Q: What does HSE06 give for rhombohedral Co₂NiSn₂ (R3m)?
A: The DOS near EF (about ±0.2 eV) is 0.329 states/eV per atom.

Q: What does HSE06 give for trigonal CdZn₅S₃Se₃ (P3m1)?
A: The calculated bandgap energy is 2.31 eV.

Task: estimate the HSE06 result for monoclinic Sr₂SnI₆ (C2/m).
Answer: calculated bandgap energy 3.02 eV

Q: What does rev-vdW-DF2 give for orthorhombic Ba₂MgCdPt₄In₂ (C222)?
A: The ΔHf is -0.66 eV atom⁻¹.

Q: What does MACE-MPA-0 (machine-learned potential) give for orthorhombic RuAl₂ (Fddd) (-1.5% strain applied along the [010] axis)?
A: The cell volume per atom is 13.7 A^3/atom.

Q: What does PBEsol give for orthorhombic Zn₂AsN₃ (Cmc2₁)?
A: The static k value is 11.4.

Task: estimate the PBEsol+U result for cubic LaFeF₆ (Fm3̄m) (biaxially strained by -0.8% in the (110) plane).
Answer: highest spin moment of any atom 4.524 μ_B

Q: What does r2SCAN give for tetragonal silver lanthanum double molybdate (I4̄) (biaxially strained by +1.5% in the (001) plane)?
A: The cell length a is 5.452 Å, the c-axis length is 11.42 Å, the density ρ is 5.543 g/cm³, the average nearest-neighbor distance is 1.899 Å, the shortest bond length from O to its first coordination sphere is 1.777 Å and the maximum distance from O to its first-shell neighbors is 1.780 Å.

Task: estimate the HSE12 result for Nb2GaP (R-3m).
Answer: calculated bandgap energy 0.00 eV

Task: estimate the PBEsol result for AgSnGaF6 (P312) (at 5 GPa).
Answer: cell volume per atom 14.0 A^3/atom

Q: What does HISS give for LuYBi2 (C2/m)?
A: The cell volume per atom is 30.7 A^3/atom.

Q: What does r2SCAN give for monoclinic SrCa₂Cd₃Se₆ (C2) (remark: doubtful: the cell and its end members may not have kept one structure)?
A: The energy of mixing ΔE_mix (reference states: SrCa₅Se₆ and SrCd₅Se₆, both in space group C2/m) is 20.48 meV/atom.

Task: estimate the r2SCAN result for orthorhombic strontium tin oxide (Cmcm) (+1.6% strain applied along the [100] axis).
Answer: cell length a 3.238 Å, b-axis length 10.73 Å, c-axis length 7.697 Å, density ρ 6.313 g/cm³, average nearest-neighbor distance 2.174 Å and shortest bond length from Sr to its first coordination sphere 2.496 Å
As measured, unstrained SrSnO3 (perovskite, Pnma) has a density of 6.434 g/cm³ (from unit-cell volume).

Q: What does r2SCAN give for Ti2AlCu (P4/mmm) (remark: doubtful: a missing or small moment may come from starting with too little spin, or none)?
A: The ΔHf is -0.25 eV atom⁻¹.

Q: What does PBEsol give for orthorhombic Ag₄Zn₂InGa (Cmmm)?
A: The cell volume per atom is 16.6 A^3/atom.

Task: estimate the PBEsol result for zinc blende SiGe (F4̄3m) (+1% strain applied along the [110] axis).
Answer: cell volume per atom 21.4 A^3/atom